DFT results

gaseous B(OMe)3⁺, doublet, cation of: trimethoxyborane; ωB97X-D3(BJ); center-to-ligand d$_{min}$(B–O) 1.318 Å; longest B–O distance from the central atom to a ligand 1.507 Å; θ$_{min}$(O–B–O) 113 degrees; max. bond angle O-B-O 130 degrees
gaseous B(OEt)3⁺, doublet, cation of: triethoxyborane (TEB); ωB97X-D3(BJ); center-to-ligand d$_{min}$(B–O) 1.330 Å; longest B–O distance from the central atom to a ligand 1.502 Å; θ$_{min}$(O–B–O) 113 degrees; max. bond angle O-B-O 130 degrees